orthorhombic LaZn₃Ge (space group No. 63) | r²SCAN | compression modulus 82 GPa
cubic V₆IrSi (space group No. 210) | r²SCAN | compression modulus 231 GPa